| Crystal | Symmetry | Case | Functional | Remark | Result |
|---|---|---|---|---|---|
| 4H-silicon carbide | - | Al–H complex (Al_Si–H_i), 4H polytype, charge 0, Cs symmetry, local vibrational mode: the highest of 4, mainly a stretch of C-H | r2SCAN meta-GGA | rough, as the stretch pulls hard on its neighbours | harmonic frequency shift on replacing the defect's hydrogen with deuterium -799.6 1/cm; ratio of harmonic wavenumbers before and after replacing the H atom in the defect with deuterium 1.367; ¹²C→¹³C isotope shift of the harmonic frequency for one C atom 1.10 Å from the defect's H -7.5 1/cm |
| o-hafnium oxide | Pca21, orthorhombic | Al–H complex (Al_Hf–H_i), charge -2, C1 symmetry, local vibrational mode: the 2nd highest of 3 | r2SCAN meta-GGA | - | harmonic frequency shift on replacing the defect's hydrogen with deuterium -312.6 1/cm; ratio of harmonic wavenumbers before and after replacing the H atom in the defect with deuterium 1.353 |
| β-gallium oxide | C2/m, monoclinic | N–vacancy complex (N_O–V_Ga), charge +4, at a 4-fold site of Ga and a 4-fold site of O, C1 but nearly Cs symmetry, local vibrational mode: the 2nd highest of 3 | r2SCAN meta-GGA | its lab check passed, but had no case like this | Δω_harm (¹⁴N → ¹⁵N at the defect N) -33.2 1/cm |
| InGaZnO4 (IGZO) | P2/m, monoclinic | Si–Si complex (Si_Ga–Si_Ga), Ga and Zn ordered in rows, charge +2, Ci but nearly C2h symmetry, local vibrational mode: the 8th highest of 8 | r2SCAN meta-GGA | its lab check passed, but had no case like this | isotopic shift of the harmonic frequency on replacing both ²⁸Si atoms of the defect with ³⁰Si -4.0 1/cm |
| diamond cubic silicon | - | C–N complex (C_Si–N_i), charge -1, Cs symmetry, local vibrational mode: the 4th highest of 5 | r2SCAN meta-GGA | - | ¹²C→¹³C isotope shift of the harmonic frequency for the defect's C atom -18.8 1/cm; Δω_harm (²⁸Si→³⁰Si, one Si at 1.63 Å from defect N) -2.3 1/cm |
| wurtzite gallium nitride | P63mc, hexagonal | N self-interstitial (N_i), charge -1, Cs symmetry, local vibrational mode: the 4th highest of 5, in a phonon gap | r2SCAN meta-GGA | its lab check passed, but had no case like this | Δω_harm (¹⁴N → ¹⁵N at the defect N) -5.2 1/cm |
| zinc blende aluminum arsenide | - | O–H complex (O_As–H_i), charge 0, Cs symmetry, local vibrational mode: the 7th highest of 10 found about its light atoms, in a phonon gap | r2SCAN meta-GGA | its lab check passed, but had no case like this; further local modes may be missing | harmonic frequency shift on replacing the defect's hydrogen with deuterium -3.7 1/cm; ratio of harmonic wavenumbers before and after replacing the H atom in the defect with deuterium 1.014; harmonic ¹⁶O → ¹⁸O isotope shift for the defect O atom -5.3 1/cm |
| HfSiO4 | I41/amd | B on Si's site next to interstitial H, charge 0, C1 symmetry, local vibrational mode: the highest of 4, mainly a stretch of O-H | r2SCAN meta-GGA | - | harmonic frequency shift on replacing the defect's hydrogen with deuterium -993.1 1/cm; ratio of harmonic wavenumbers before and after replacing the H atom in the defect with deuterium 1.374; harmonic isotopic shift on replacing ¹⁶O with ¹⁸O at a site 0.97 Å from the defect's H -11.7 1/cm |
| baddeleyite (zirconia) | - | C–H complex (C_O–H_i), charge -1, at a 4-fold site of O, C1 symmetry, local vibrational mode: the highest of 2, mainly a stretch of C-H | r2SCAN meta-GGA | the structure may be metastable in r2SCAN | harmonic frequency shift on replacing the defect's hydrogen with deuterium -791.3 1/cm; ratio of harmonic wavenumbers before and after replacing the H atom in the defect with deuterium 1.362; ¹²C→¹³C isotope shift of the harmonic frequency for the defect's C atom -8.6 1/cm |
| alpha-quartz silica | - | H–O complex (H_i–O_i), charge 0, C1 symmetry, local vibrational mode: the 2nd highest of 2, a bend or wag of H across its bond to O, in a phonon gap | r2SCAN meta-GGA | its lab check passed, but had no case like this | harmonic ¹⁶O → ¹⁸O isotope shift for the defect O atom -1.5 1/cm |
| bixbyite In2O3 | Ia-3 | interstitial N, charge +3, C2 symmetry, local vibrational mode: the highest of 3 | r2SCAN meta-GGA | its lab check passed, but had no case like this | Δω_harm (¹⁴N → ¹⁵N at the defect N) -22.3 1/cm |
| ZB gallium arsenide | - | B–vacancy complex (B_Ga–V_Ga), charge -3, Cs symmetry, local vibrational mode: the 3rd highest of 3 | r2SCAN meta-GGA | - | ¹¹B→¹⁰B isotope shift of the harmonic frequency for the defect's B atom 20.4 1/cm |
| beta-Si3N4 | P63/m | interstitial N, charge 0, C1 but nearly Cs symmetry, local vibrational mode: the highest of 2, mainly a stretch of N-N | r2SCAN meta-GGA | - | Δω_harm (¹⁴N → ¹⁵N at the defect N) -26.0 1/cm; harmonic mode shift Δν on ¹⁵N labelling of one ¹⁴N site 1.32 Å away from the defect N -23.4 1/cm |
| B4 zinc oxide | - | Ag–H complex (Ag_Zn–H_i), charge 0, Cs symmetry, local vibrational mode: the 4th highest of 4, mostly of atoms other than the defect's H, in a phonon gap | r2SCAN meta-GGA | its lab check passed, but had no case like this | harmonic frequency shift on replacing the defect's hydrogen with deuterium -8.4 1/cm; ratio of harmonic wavenumbers before and after replacing the H atom in the defect with deuterium 1.024; harmonic isotopic shift on replacing ¹⁶O with ¹⁸O at a site 0.98 Å from the defect's H -16.1 1/cm |
| alpha-Al2O3 | R-3c | La on Al's site next to interstitial O, charge +1, C1 symmetry, local vibrational mode: the only one, mainly a stretch of O-O | r2SCAN meta-GGA | its lab check passed, but had no case like this | harmonic ¹⁶O → ¹⁸O isotope shift for the defect O atom -30.9 1/cm; isotopic shift in harmonic frequency on substituting ¹⁸O for ¹⁶O at a site 1.35 Å from the defect's O -29.8 1/cm |